Task: estimate the DFT (r2SCAN) result for Zr2VTe4 (C2/m).
Answer: minimum nearest-neighbour distance 2.794 Å

Q: What does DFT (PBEsol) give for La5Sb6Y (C2/m, #12)?
A: The N(E) within ~0.4 eV of E_F is 0.209 states/eV per atom.

Q: What does DFT (PBEsol) give for the (001) surface of Bi4Ti (C2/c, #15) (film 4.5 angstroms in thickness)?
A: The N(E) within ~0.2 eV of E_F is 0.586 states/eV per atom.

Q: What does r²SCAN+SOC give for the (110) surface of Al2NbRhRu2 (P4mm, #99) (film 6.5 angstroms in thickness)?
A: The electron work function is 4.7 eV.

Task: estimate the mBEEF result for the (001) surface of Ta2W (I4/mmm) (19.5 Å film) (remark: doubtful: it includes the strain energy of another functional's geometry).
Answer: E_surf 2.8 J/m^2

Q: What does HISS give for MnPd2Pt2Zn3 (Pmmm, #47)?
A: The theoretical E_g is 0.0 eV.

Q: What does PET-MAD-S 1.6 (machine-learned potential) give for barium-site lanthanum (next to 3 Ba, 12 Mg and 1 Sr) in ordered Ba0.75Sr0.25Mg2 (P3m1, #156) (substitution level 1/9)?
A: The substitution energy E_sub is 0.0 eV.

Q: What does r²SCAN+rVV10 give for carbon-site boron in CIn2La6O (Fm-3m, #225) (substitution level 1/4)?
A: The N(E) within ~0.4 eV of E_F is 0.529 states/eV per atom.

Q: What does DFT (r2SCAN) give for MnIn2S2Se2 (Cm)?
A: The N(E) within ~0.4 eV of E_F is 0.087 states/eV per atom and the max. atomic spin moment m_s is 4.187 μ_B.

Task: estimate the DFT (PBEsol) result for a (100)-cut slab of AlCaMgPt2 (thickness ≈ 10 Å).
Answer: electron work function 3.8 eV

Task: estimate the DFT (r2SCAN) result for BeCu2I4 (I-42m, #121).
Answer: theoretical E_g 2.7 eV

Q: What does hybrid DFT (HSE06) give for the (11-20) surface of NiO6Y2Zn (R-3, #148) (film 5.4 angstroms in thickness)?
A: The electron affinity (EA) is 5.3 eV.

Q: What does r²SCAN+D3(BJ)-ATM give for Mg substituting for Ca in CaTeO4 (P2/c) (1 in 8)?
A: The substitution energy E_sub is 1.5 eV.

Q: What does DFT (PBEsol) give for gold-site gallium (site 2 of 3) in Au5Cu6Zn (Immm, #71) (substitution level 1/15)?
A: The substitution energy E_sub is -0.3 eV.

Q: What does r²SCAN+rVV10 give for the (100) surface of GaMnNiPd (I-4m2, #119) (film 5.7 angstroms in thickness)?
A: The magnetic moment is 1.2 Bohr magnetons per atom.

Task: estimate the DFT (r2SCAN) result for In2N6ScY3 (Pmmm, #47).
Answer: formation energy -1.3 eV atom⁻¹

Task: estimate the hybrid DFT (HSE06) result for GeRh2SiSr (P4/nmm, #129).
Answer: theoretical E_g 0.0 eV

Q: What does DFT (PBEsol) give for a neutral Ag vacancy (site 1 of 2) in Mg5LaAg4 (P4/mmm) (40-atom cell)?
A: The N(E) within ~0.4 eV of E_F is 0.463 states/eV per atom.

Q: What does HSE06+D3(BJ) give for a sheet of HfTaS2Se2 (C2/m) (1 layer) (remark: doubtful)?
A: The electron work function is 5.0 eV.

Task: estimate the DFT (r2SCAN) result for CdSe3Te2Zn4 (C2, #5).
Answer: average volume per atom 26 A^3/atom

Task: estimate the DFT (LDA) result for the (010) surface of GeSiTi (Fdd2, #43) (film 10.8 angstroms in thickness).
Answer: electron work function 4.2 eV

Q: What does hybrid DFT (HSE06) give for a neutral W-on-Ru antisite (site 1 of 3) in WMo2Ru5 (Fmm2) (32-atom cell, from the pure elements) (remark: doubtful: it includes the strain energy of another functional's geometry)?
A: The defect formation enthalpy ΔH_f is 1.2 eV.

Q: What does LAK give for the (0001) surface of Bi2Mg3 (R-3c, #167) (film 11.5 angstroms in thickness) (remark: doubtful: it includes the strain energy of another functional's geometry)?
A: The E_surf is 0.3 J/m^2.

Q: What does DFT (LDA) give for SiTe (Cmc21, #36)?
A: The average volume per atom is 27 A^3/atom.